formula & method & remark & result \\
\hline
bilayer ZrSe3 & r2SCAN+rVV10 & - & layer-breathing force constant per unit area (K_z) 57.4 GPa/nm; interlayer shear stiffness 15.3 GPa/nm; vdW gap between facing atomic planes 3.16 Å \\
two-layer 1T′-MoTe2 & r2SCAN+rVV10 & - & layer-breathing force constant per unit area (K_z) 44.1 GPa/nm; interlayer shear stiffness 15.3 GPa/nm; vdW gap between facing atomic planes 3.04 Å \\
bilayer AgTe & r2SCAN+rVV10 & - & layer-breathing force constant per unit area (K_z) 50.5 GPa/nm; interlayer shear stiffness 20.4 GPa/nm; vdW gap between facing atomic planes 3.03 Å \\
bilayer BiOCl & r2SCAN+rVV10 & this method failed a lab check: normal stiffness & layer-breathing force constant per unit area (K_z) 73.2 GPa/nm \\
bilayer ZnPS3 & r2SCAN+rVV10 & - & layer-breathing force constant per unit area (K_z) 54.5 GPa/nm; interlayer shear stiffness 12.3 GPa/nm; vdW gap between facing atomic planes 3.28 Å \\
bilayer MgCl2 & r2SCAN+rVV10 & this method failed a lab check: normal stiffness & layer-breathing force constant per unit area (K_z) 41.9 GPa/nm \\
bilayer NbNi2Te3 & r2SCAN+rVV10 & - & layer-breathing force constant per unit area (K_z) 55.3 GPa/nm; interlayer shear stiffness 14.6 GPa/nm; vdW gap between facing atomic planes 3.12 Å \\
bilayer Nb2PdSe6 & r2SCAN+rVV10 & - & layer-breathing force constant per unit area (K_z) 62.7 GPa/nm; interlayer shear stiffness 22.1 GPa/nm; vdW gap between facing atomic planes 2.36 Å \\
bilayer NiPSe3 & r2SCAN+rVV10 & - & layer-breathing force constant per unit area (K_z) 52.5 GPa/nm; interlayer shear stiffness 11.6 GPa/nm; vdW gap between facing atomic planes 3.43 Å \\
bilayer InSe & r2SCAN+rVV10 & - & layer-breathing force constant per unit area (K_z) 39.6 GPa/nm; interlayer shear stiffness 12.4 GPa/nm; vdW gap between facing atomic planes 3.11 Å \\
bilayer LiAuI4 & r2SCAN+rVV10 & this method failed a lab check: normal stiffness & layer-breathing force constant per unit area (K_z) 43.5 GPa/nm \\